With r2SCAN meta-GGA, we obtain for an O atom (bonded to 3 In and 1 Zn; 3.07 Å from the defect) at an O vacancy (charge +2; the missing O was bonded to 2 In and 2 Zn; nearest metals Zn at 1.8 Å, In at 2.6 Å, Zn at 2.6 Å, In at 2.7 Å and In at 3.4 Å) in a-In–Ga–Zn–O with cation ratio In:Ga:Zn = 2:1:3 (remark: such values missed their lab check; a learned potential made the glass; includes a lasting rearrangement of the glass) a quadrupole coupling C_Q of ¹⁷O of -2.61 MHz and a field-gradient asymmetry η of 0.72. With r2SCAN meta-GGA, we obtain for an O atom (bonded to 2 Ga and 1 Zn at 1.82 to 1.96 Å) in amorphous In-Ga-Zn oxide (In:Ga:Zn = 1:2:1) (defect-free, quenched sample 8) (remark: such values missed their lab check; a learned potential made the glass) a quadrupole coupling C_Q of ¹⁷O of 5.75 MHz and a field-gradient asymmetry η of 0.43. With HSE06 on r²SCAN geometries, we obtain for an O atom (bonded to 1 In and 3 Zn; 2.69 Å from the defect) at an O vacancy with one H 2.0 Å away (charge -1; as H on metal; the missing O was bonded to 3 In and 1 Zn; the metals nearest to the vacant site are Zn at 1.5 Å, In at 2.0 Å, In at 2.3 Å, In at 2.8 Å and In at 3.0 Å) in amorphous indium-zinc oxide (1:1 In:Zn) (remark: such values missed their lab check; a learned potential made the glass; it may ionize in a larger cell; metals trap two of the electrons, and in HSE06 such forms are almost never as stable as charge +1) a quadrupole coupling C_Q of ¹⁷O of -0.92 MHz. Calculations on an O atom (bonded to 3 Ga; 2.38 Å from the defect) at interstitial H (charge -1; as H on metal; nearest metals Ga at 1.8 Å, In at 1.9 Å, Ga at 2.5 Å, Ga at 2.9 Å and Ga at 3.1 Å) in amorphous indium-gallium oxide (2:1 In:Ga) with r2SCAN meta-GGA (remark: such values missed their lab check; a learned potential made the glass; usually not the lowest form at this charge) yield a quadrupole coupling C_Q of ¹⁷O of 7.04 MHz and a field-gradient asymmetry η of 0.21. Calculations on an O atom (bonded to 1 In and 3 Zn; 3.95 Å from the defect) at interstitial H (charge -1; as a hydroxyl; nearest metals Zn at 2.3 Å, Zn at 2.5 Å, Zn at 2.7 Å, In at 2.7 Å and In at 2.7 Å) in amorphous In-Zn oxide (In:Zn = 1:3) with HSE06 on r²SCAN geometries (remark: such values missed their lab check; a learned potential made the glass; it may ionize in a larger cell; metals trap two of the electrons, and in HSE06 such forms are almost never as stable as charge +1) yield a quadrupole coupling C_Q of ¹⁷O of 2.30 MHz. With LAK on r²SCAN geometries, we obtain for an O atom (bonded to 2 In and 1 Zn; 2.65 Å from the defect) at an O vacancy holding two H (charge +2; as one H on metal and a hydroxyl; the missing O was bonded to 3 In; nearest metals In at 2.0 Å, In at 2.3 Å, In at 2.7 Å, Zn at 2.8 Å and In at 3.5 Å) in amorphous indium-zinc oxide (5:1 In:Zn) (remark: such values missed their lab check; a learned potential made the glass) a quadrupole coupling C_Q of ¹⁷O of 4.99 MHz. Calculations on an O atom (bonded to 2 In and 1 Ga; 3.80 Å from the defect) at an O vacancy with one H 3.9 Å away (charge -1; as H on metal; the missing O was bonded to 2 In and 1 Zn; the metals nearest to the vacant site are Ga at 1.1 Å, Zn at 1.8 Å, Zn at 2.0 Å, In at 3.3 Å and Zn at 3.4 Å) in a-In–Ga–Zn–O with cation ratio In:Ga:Zn = 3:1:1 with HSE06 on r²SCAN geometries (remark: such values missed their lab check; a learned potential made the glass; it may ionize in a larger cell; metals trap two of the electrons, and in HSE06 such forms are almost never as stable as charge +1) yield a quadrupole coupling C_Q of ¹⁷O of 3.11 MHz. With r2SCAN meta-GGA, we obtain for an O atom (bonded to 3 In and 1 Zn; 3.39 Å from the defect) at interstitial H (charge +1; as a hydroxyl; nearest metals In at 2.5 Å, In at 2.6 Å, In at 2.6 Å, In at 2.7 Å and Ga at 2.8 Å) in amorphous In-Ga-Zn oxide (In:Ga:Zn = 4:1:1) (remark: such values missed their lab check; a learned potential made the glass) a quadrupole coupling C_Q of ¹⁷O of 1.69 MHz and a field-gradient asymmetry η of 0.54.